Simulation summary

r2SCAN+D3(BJ) predicts that trigonal MgAl₂SiO₆ (space group P3̄m1, #164) has a volume of 9.9 Å^3/atom.

SCAN predicts that trigonal Mg₂Zr₄CN (space group P3̄m1, #164) has a DOS within ~0.2 eV of EF of 0.624 states/eV per atom.

DFT-HSE06 gives Cd3Zn5S6Te2 (space group P3m1) (-0.8% biaxial strain in the (0001) plane) a volume of 23.9 Å^3/atom.

rev-vdW-DF2 predicts that trigonal TaSiGe (space group P3₁12, #151) has a calculated VBM–CBM gap of 0.00 eV. Measurements on TaSiGe (phase not stated) find a band gap of 0 eV (metallic, no gap).

DFT-r2SCAN gives tetragonal Co₄Au (space group I4/m, #87) (ISPIN = 1) a volume of 11.5 Å^3/atom.

r2SCAN+rVV10 gives orthorhombic CoAg₅ (space group Cmmm, #65) (remark: not the ground state) a DOS within ~0.2 eV of EF of 0.290 states/eV per atom, a spin polarisation near the Fermi level of -6.34 % and a highest spin magnetic moment among all atomic sites of 2.024 μB.

DFT-PBEsol predicts that orthorhombic ordered Mg₀.₇₅Cd₀.₂₅F₂ (space group Cmmm, #65) (+1.5% (100) biaxial strain) has a conduction-band effective mass of 0.56 m_0.

DFT-PBEsol predicts that NaLi2Rh3O6 (space group R-3) has a volume of 10.2 Å^3/atom.

DFT-HSE06 predicts that stannite Cu₂HgSnSe₄ (space group I4̄2m, #121) has a calculated VBM–CBM gap of 0.31 eV. Measurements on Cu2HgSnSe4 (I-42m) find a band gap of 0.17 eV (tetragonal).

PET-OMat-S (machine-learned potential) gives tetragonal Cr₂FePt₉ (space group P4/mmm, #123) (remark: without LO-TO splitting) an ω_max(Γ) of 209 cm^-1.

MACE-MPA-0 (machine-learned potential) gives hexagonal MnAl₆Si₂ (space group P6̄2m, #189) (remark: without LO-TO splitting) an ω_max(Γ) of 324 cm^-1.

DFT-PBEsol gives tetragonal EuMnAlIn₂ (space group P4/mmm, #123) a K0 of 71 GPa.

DFT (LDA) predicts that rhombohedral C₃H₁₂AlN (space group R3m, #160) (+3.6% (112̄0) biaxial strain) has a calculated VBM–CBM gap of 4.89 eV.

DD-r2SCANH predicts that monoclinic YAgSSe (space group P2₁, #4) (at 6 GPa) has a calculated VBM–CBM gap of 1.94 eV.

PBEsol+U gives monoclinic NaHoO₂ (space group C2/m, #12) (ordered, space group P2/m, 50% unlike pairs) (remark: doubtful: it includes the strain energy of another functional's geometry) an energy relative to the R3̄m ordering of -6.832 meV per atom.

HSE03 predicts that tetragonal Sr₃ScPt₄ (space group P4/mmm, #123) has a calculated VBM–CBM gap of 0.00 eV.